Simulation summary

formula & space group & system & method & remark & result \\
\hline
Hf$_{4}$N$_{4}$Nb & I4/m & (001) face, 6.8 Å film & DFT (r2SCAN) & - & surface formation energy 1.77 J/m^2 \\
Sc$_{3}$Te$_{4}$ & P$\bar{1}$ & P at the Te position (4-fold site), 1 in 20 & DFT (r2SCAN) & - & density of electronic states g(E) within roughly 0.4 eV on either side of the Fermi level 0.437 states/eV per atom \\
Nb2Se3 & - & Ta substituting for Nb (site 1 of 2) in a sheet, 1 in 14 & OFR2 & doubtful & work function Φ 5.14 eV \\
L12 MnPt3 & Pm-3m & Nb substituting for Mn, 1 in 8 & hybrid DFT (HSE06) & doubtful & density of electronic states g(E) within roughly 0.4 eV on either side of the Fermi level 0.463 states/eV per atom \\
ordered GaTe$_{0.5}$Se$_{0.5}$ & P6$_{3}$mc & 2D sheet, 2 layers & DFT (r2SCAN) & doubtful & ionization potential (IP) 5.76 eV \\
copper(II) metasilicate & Pmma & Ti at the Si position, 25% Ti & HSE06+D3 & not the ground state & lattice parameter a 8.671 Å; unit-cell parameter b 2.894 Å; c 4.734 Å; average of the 4 shortest interatomic distances from the doping site 1.796 Å; volume change per atom 1.448 % \\
Br$_{6}$Fr$_{2}$W & - & slab model of the (111) surface, about 12 Å thick (on the ordered crystal's own axes), with I for the outermost Br & hybrid DFT (HSE06) & - & density of electronic states g(E) within roughly 0.2 eV on either side of the Fermi level 0.789 states/eV per atom \\
CdFrI$_{3}$ & C2/m & - & hybrid DFT (HSE06) & - & average volume per atom 52.0 Å³ per atom \\
BeZnTe2 & Cm & Cu substituting for Zn (site 2 of 2), 1 in 8 & DFT-PBEsol & doubtful: it relaxed to a cell whose proportions differ from the given one's by over 8% & ΔE$_{sub}$ 1.06 eV \\
GaIn$_{6}$ & C2/m & Si at the In position (next to 2 Ga and 10 In), 1 in 24 & HISS & doubtful & density of electronic states g(E) within roughly 0.4 eV on either side of the Fermi level 0.363 states/eV per atom \\
Y5Si3 & Fmmm & Al substituting for Si (10-fold site), 1 in 12 & hybrid DFT (HSE06) & - & ΔE$_{sub}$ 0.63 eV \\
BCo$_{3}$FeY & P6/mmm & Al at the B position, 1 in 6 & DFT (r2SCAN) & - & lattice parameter a 5.051 Å; c 6.941 Å; average of the 6 shortest interatomic distances from the doping site 2.262 Å; volume change per atom 2.938 % \\
Zr5Ta3C4 & Cm & - & DFT (r2SCAN) & - & calculated electronic band gap 0.00 eV \\
ordered In$_{0.25}$Al$_{0.75}$N & P2$_{1}$ & C at the N position (site 1 of 4), 1 in 16 & DFT (r2SCAN) & - & total magnetic moment per cell 1 μB; largest atomic spin magnetic moment 0.445 μB \\
HfPdRhSn & F$\bar{4}$3m & (110) face, 6.9 Å film & DFT (LDA) & - & work function Φ 4.17 eV \\
P$_{3}$Pd$_{7}$ScSr$_{2}$ & I$\bar{4}$m2 & neutral vacant P site (5-fold site), 26-atom cell & r2SCAN+SOC & - & density of electronic states g(E) within roughly 0.4 eV on either side of the Fermi level 0.407 states/eV per atom \\
HfNiPtZn & I$\bar{4}$m2 & (100) face, 7.9 Å film & DFT (r2SCAN) & - & surface formation energy 1.97 J/m^2 \\
GaO$_{4}$ScZn & R3m & N at the O position (next to 3 Sc and 1 Zn), 1 in 16 & DFT (r2SCAN) & - & ΔE$_{sub}$ 5.72 eV \\
sodium tellurate(IV) & P2$_{1}$/c & Se at the O position (site 3 of 3), 1 in 24 & hybrid DFT (HSE06) & - & lattice parameter a 5.034 Å; unit-cell parameter b 10.46 Å; c 7.026 Å; average distance from the impurity site to its closest neighbour 2.465 Å; volume change per atom 5.166 % \\
Ti4NiAgAl6 & Imm2 & neutral Ag-on-Ti antisite (next to 8 Al, 2 Ni and 2 Ti), 24-atom cell & HISS & - & density of electronic states g(E) within roughly 0.4 eV on either side of the Fermi level 0.432 states/eV per atom \\
AsC$_{2}$Hf$_{4}$Te & P$\bar{6}$m2 & (11$\bar{2}$0) face, 5.1 Å film & hybrid DFT (HSE06) & doubtful: it includes the strain energy of another functional's geometry & surface formation energy 2.04 J/m^2 \\
Al$_{6}$CoSi$_{2}$ & P31m & - & DFT (r2SCAN) & - & lattice parameter a 6.555 Å; c 3.650 Å \\
AsGa$_{4}$P$_{2}$Sb & Pm & neutral Ga antisite on the As site, 32-atom cell & mBEEF & - & calculated occupied-unoccupied gap 0.000 eV \\
GaMn$_{8}$Ti$_{3}$ & P3m1 & Sc at the Ti position (next to 1 Ga, 12 Mn and 3 Ti), 1 in 9 & r2SCAN+rVV10 & - & density of electronic states g(E) within roughly 0.4 eV on either side of the Fermi level 1.036 states/eV per atom \\
H4NI & P4/nmm & neutral H vacancy, 48-atom cell & r2SCAN+D3(BJ) & - & total magnetic moment per cell 1 μB; largest atomic spin magnetic moment 0.376 μB \\
Cd$_{2}$Hg$_{2}$MgSe$_{5}$ & I$\bar{4}$m2 & (100) face, 8.6 Å film & WC & - & conduction band minimum below the vacuum level 4.52 eV \\
SnGe9 & I-4m2 & Bi substituting for Sn, 1 in 5 & DFT (r2SCAN) & - & ΔE$_{sub}$ 1.12 eV \\
Ga$_{2}$PdPt$_{3}$Y$_{2}$ & P3m1 & neutral Ga self-interstitial, 32-atom cell, from the pure elements & hybrid DFT (HSE06) & doubtful: it includes the strain energy of another functional's geometry & defect formation energy -0.12 eV \\
Pb$_{6}$S$_{2}$SeTe$_{3}$ & C2/m & (010) face, 6.6 Å film & DFT (r2SCAN) & - & ionization potential (IP) 4.41 eV \\
Ir2RhGa4 & I4/mmm & Ru substituting for Rh, 1 in 4 & DFT (r2SCAN) & - & lattice parameter a 6.024 Å; c 5.848 Å; average of the 8 shortest interatomic distances from the doping site 2.563 Å; volume change per atom -0.122 % \\
Mg14InGa & P4/mmm & neutral N interstitial, 64-atom cell, from the pure elements & SG4 & doubtful: it includes the strain energy of another functional's geometry & defect formation energy -1.24 eV \\
Co$_{2}$Si$_{2}$W & I4/mmm & - & DFT (r2SCAN) & - & ΔE$_{f}$ -0.07 eV/atom \\